Simulation summary

Within r2SCAN molecular dynamics, the recoil ejection of SiF from the surface of Si(100)(2×1) with Cl–Si–Si–Cl dimers after replacement of Cl by F to a coverage of 5.1 × 10¹⁴ atoms/cm² (single trajectory, recoil energy 8.482 eV, whole SiF group kicked along the outward surface normal, 3 Si–Si bonds to the surface, group's Si atom 1.93 Å below the topmost atom, 1.18 nm² cell, 0 K) is found to have a rise of the SiF (at 103.2 fs) of 3.55 Å, a rise of the SiF (at 126.07 fs) of 4.00 Å and a rise of the SiF (at 155.49 fs) of 4.52 Å.